DFT results

Compound, Symmetry, Theory, Remark, Result
triclinic AgHf14O32Zr, P1, r2SCAN, the magnetic order is undecided, largest atomic moment 0.37 μB; magnetisation 0.02 T; lead of parallel spins over the best other order 0.0 meV per magnetic atom
hexagonal Co6Ge6Mg, P6/mmm, r2SCAN, -, shear modulus 102 GPa; Young's modulus 257 GPa
rhombohedral BaCaHf7O16, R3, r2SCAN0, -, calculated least direct gap 7.43 eV; density 8.98 g/cm³; energy above competing phases 31 meV/atom
tetragonal CoHfPt2, P4/mmm, r2SCAN, -, bulk modulus 218 GPa